Formula	Space group	System	Theory	Result
InZnBa₂	-	(110) surface slab, about 14 Å thick, with Ca for the outermost Ba	PBEsol	workfunction 3.2 eV
Mg₉Ca₂Ba	R3̄m	-	PBEsol	enthalpy of formation -0.1 eV per atom
CaOBr	C2/m	sheet, 3 layers	HSE06+D3	calculated smallest direct gap 5.096 eV
inverse Heusler Mn2CoGe	F-43m	Mg substituting for Mn (next to 4 Ge and 4 Mn), 6.25% Mg	r2SCAN	density of states within about 0.4 eV of the Fermi energy 0.507 states/eV per atom; spin polarisation in the vicinity of the Fermi level -26.66 %; net μ_spin per cell 66.48 Bohr magnetons; largest on-site spin moment 3.804 Bohr magnetons